According to HSE06-D3(BJ)//r2SCAN+rVV10, the etch step (*Ge)2(*GeH)SiF + HF(g) + H2O(g) → (*Ge)(*GeH)SiF2 + *GeH + H2O(g) (HF breaking the Si-Ge back bond, with H2O as the proton's relay) on Si0.5Ge0.5(100)(2×1) with two H per dimer (one on each atom) (central Si with r(Si–F) = 1.61 Å and r(Si–Ge) = 2.38, 2.39, 2.45 Å before reaction, scissile bond 2.39 Å, A_cell = 1.22 nm²) (remark: r2SCAN+rVV10 missed its lab check on barriers; a higher saddle may lie on the way; one random arrangement of the alloy; the saddle covers only a later part of the step; the saddle covers only part of the step) has a backward activation energy Ea,b (adsorbed products as reference) of 1.26 eV.